Simulation summary

VPd2Ag [Cmmm]; BEEF-vdW; density of states within about 0.4 eV of the Fermi energy 0.944 states/eV per atom
trigonal LaZrNi2Ge2 [No. 164]; r²SCAN; density of states within about 0.4 eV of the Fermi energy 0.537 states/eV per atom
trigonal Nb3V2C2N3 [No. 156]; r²SCAN; density of states within about 0.4 eV of the Fermi energy 0.506 states/eV per atom
tetragonal CoSn2 [No. 140], niobium substitutional on tin (Nb(Sn)), 25% Nb; TM; density of states within about 0.4 eV of the Fermi energy 0.688 states/eV per atom
hexagonal CaC6 [No. 194], neutral carbon vacancy (V(C)), 42-atom cell; HSE; density of states within about 0.4 eV of the Fermi energy 0.166 states/eV per atom
trigonal In8N5As3 [No. 156]; HSE; density of states within about 0.4 eV of the Fermi energy 0.063 states/eV per atom
orthorhombic In2Al2NAs3 [No. 38], neutral aluminum vacancy (V(Al)), 32-atom cell; DFT-LDA; density of states within about 0.4 eV of the Fermi energy 0.320 states/eV per atom
trigonal Nb2W4C3N3 [No. 156]; WC; density of states within about 0.4 eV of the Fermi energy 0.276 states/eV per atom
Zr3CoAl3Sn2 [P31m]; r²SCAN; density of states within about 0.4 eV of the Fermi energy 0.412 states/eV per atom; spin polarisation near the Fermi level -3.85 %; maximum spin magnetic moment on a single atom 1.088 Bohr magnetons
monoclinic Fe2CoNi [No. 8], neutral antisite iron on the nickel sublattice (Fe(Ni)), 36-atom cell; r²SCAN; density of states within about 0.4 eV of the Fermi energy 0.841 states/eV per atom; spin polarisation near the Fermi level -67.00 %; maximum spin magnetic moment on a single atom 3.037 Bohr magnetons
rhombohedral SrIrCuZn [No. 160], neutral antisite copper on the zinc sublattice (Cu(Zn)), 32-atom cell; r²SCAN; density of states within about 0.4 eV of the Fermi energy 0.448 states/eV per atom
cubic Ni3CuAl4 [No. 229], zinc substitutional on aluminum (Zn(Al)), 1 in 16; HSE; density of states within about 0.4 eV of the Fermi energy 0.268 states/eV per atom
hexagonal Nb3V2N5 [No. 187], neutral niobium vacancy (Vac(Nb)) (site 1 of 2), 40-atom cell; mBEEF; density of states within about 0.4 eV of the Fermi energy 0.242 states/eV per atom
UNi2Al3 [Cmmm]; r²SCAN; density of states within about 0.4 eV of the Fermi energy 0.645 states/eV per atom; maximum spin magnetic moment on a single atom 2.183 Bohr magnetons
tetragonal Sc3Co2Ga [No. 123], manganese substitutional on cobalt (Mn(Co)), 1 in 8; HSE; density of states within about 0.4 eV of the Fermi energy 0.351 states/eV per atom; spin polarisation near the Fermi level 23.47 %; maximum spin magnetic moment on a single atom 4.241 Bohr magnetons
CuMn2Ge2 [Pmma]; GGA-PBEsol; density of states within about 0.4 eV of the Fermi energy 0.597 states/eV per atom; spin polarisation near the Fermi level -9.29 %; maximum spin magnetic moment on a single atom 1.795 Bohr magnetons
orthorhombic AgCuIn4 [No. 69]; r²SCAN; density of states within about 0.4 eV of the Fermi energy 0.337 states/eV per atom
tetragonal Ca2LaIn9 [No. 123], strontium substitutional on calcium (Sr(Ca)), 1 in 4; GGA-PBEsol; density of states within about 0.4 eV of the Fermi energy 0.504 states/eV per atom
tetragonal V2Pt3 [No. 139], neutral carbon interstitial (C(i)), 25-atom cell; MS-B86bl; density of states within about 0.4 eV of the Fermi energy 0.742 states/eV per atom
Ti5Ta [P-62m], Hf substituting for Ta, 1 in 6; GGA-PBEsol; density of states within about 0.4 eV of the Fermi energy 1.399 states/eV per atom
tetragonal HfCuAl5 [No. 123]; GGA-PBEsol; density of states within about 0.4 eV of the Fermi energy 0.430 states/eV per atom
trigonal Nb2MoSe2Te4 [No. 156], phosphorus substitutional on selenium (P(Se)) (site 2 of 2), 12.5% P; rVV10 (remark: doubtful: the cells may differ in a second way, such as a distortion that only some of them made, so their differences needn't come from the stated change); density of states within about 0.4 eV of the Fermi energy 0.671 states/eV per atom
rhombohedral La8As3PS4 [No. 166], selenium substitutional on sulfur (Se(S)) (site 2 of 2), 1 in 8; HSE; density of states within about 0.4 eV of the Fermi energy 0.315 states/eV per atom
hexagonal La10In3Sb3 [No. 189], neutral indium vacancy (V(In)), 32-atom cell; r²SCAN; density of states within about 0.4 eV of the Fermi energy 1.054 states/eV per atom